Formula & Symmetry & Case & Functional & Remark & Result \\
\hline
Ga3AgAs2Te2 & P-4m2 & - & v2-sregTM & doubtful: the gap is so narrow that the bands may be inverted & mean electron mass 0.03 m_e \\
CsLiZnS2 & I-4m2 & - & r²SCAN & without LO-TO splitting & top optical phonon 415 cm-1 \\
Ti3RuCN & Amm2 & at the lattice parameters of HfTi3CN & SOGGA & - & density of states within about 0.2 eV of the Fermi level 0.733 states/eV per atom \\
AuK5O2Te & P4/mmm & - & r²SCAN & - & volume 29.7 Å³/atom \\
Ru5Ti & Amm2 & - & r²SCAN & - & density of states within about 0.4 eV of the Fermi level 1.077 states/eV per atom; highest zone-centre vibration of the computed cell 260.2 cm⁻¹ \\
CdSn2I6 & C2/m & - & rVV10 & - & volume 39.9 Å³/atom \\
Hf3SeS5 & R3 & - & PET-OMat-S+D3(BJ) (machine-learned potential) & - & volume 22.1 Å³/atom \\
MgBa2O3 & Immm & - & HSE06 & - & theoretical band gap 3.41 eV \\
MoCrLa2O8 & C2 & [001] axis strained uniaxially by +1% & PBEsol0 & - & net moment 0.17 μB/atom \\
Al3In2As5 & R3m & - & PET-OMat-S (machine-learned potential) & - & shear modulus (Hill average) 32.20 GPa; Young's modulus (Hill average) 81.51 GPa; elastic constant C11 105.2 GPa; elastic constant C12 36.03 GPa; elastic constant C13 30.50 GPa; elastic constant C33 117.5 GPa \\
Sc2SiSe & R-3m & - & r2SCAN-L & - & energy of formation -1.26 eV/atom \\
ZrZn2O4 & Fd-3m & - & r²SCAN & - & mean electron mass 0.38 m_e \\
InSr2Ba & I4/mmm & - & PBEsol & - & volume 44.1 Å³/atom \\
Rb2TeS2F4 & C2/m & - & r²SCAN & doubtful: two programs disagree under PBEsol & lattice constant a 12.32 Å \\
Ti3VCN3 & Pmm2 & - & SevenNet-l3i5 (machine-learned potential) & - & lowest optical phonon at the zone centre (negative if imaginary) 145.8 cm⁻¹ \\
InCuGe2O6 & R3 & - & PBEsol & - & bulk modulus 169 GPa \\